At the DFT-PBE level, the neutral v_Ag defect in GaAgSbCl (R3m) (periodic cell with 28 atoms) shows a mean outward displacement of first-shell atoms from the defect site of 0.048 Å and a maximum change in position of a host atom of 0.303 Å. According to DFT-r2SCAN, the neutral Ti_Hf defect in TiZrHfN3 (P3m1) (periodic cell with 24 atoms) has a mean outward displacement of first-shell atoms from the defect site of -0.018 Å and a maximum change in position of a host atom of 0.065 Å. At the DFT-r2SCAN level, the neutral v_Ge defect (site 3 of 3) in ordered Sn0.5Ge1.5SiN4 (Pm) (periodic cell with 28 atoms) shows a mean outward displacement of first-shell atoms from the defect site of 0.049 Å and a maximum change in position of a host atom of 0.215 Å. According to DFT (LDA), the neutral v_Y defect in Sc2YN3 (P4/mmm) (periodic cell with 48 atoms) has a mean outward displacement of first-shell atoms from the defect site of 0.082 Å and a maximum change in position of a host atom of 0.114 Å. According to DFT-r2SCAN, the neutral Pd_Lu defect in Pd3Lu (Pm-3m) (periodic cell with 32 atoms) has a mean outward displacement of first-shell atoms from the defect site of -0.049 Å and a maximum change in position of a host atom of 0.049 Å. According to DFT-PBE, the neutral Co_V defect in CoFeVSi (F-43m) (periodic cell with 32 atoms) has a mean outward displacement of first-shell atoms from the defect site of 0.016 Å and a maximum change in position of a host atom of 0.020 Å. According to DFT-PBEsol, the neutral Si_Ge defect (next to 2 Ge and 2 Si) in ordered Si0.5Ge0.5 (I-4m2) (30-atom supercell at -0.8% (001) epitaxial strain) has a mean outward displacement of first-shell atoms from the defect site of -0.040 Å and a maximum change in position of a host atom of 0.040 Å. At the DFT-r2SCAN level, the neutral v_N defect (site 1 of 6) in ordered Hf0.5Zr0.5N (Pm) (periodic cell with 24 atoms) shows a mean outward displacement of first-shell atoms from the defect site of 0.025 Å and a maximum change in position of a host atom of 0.035 Å.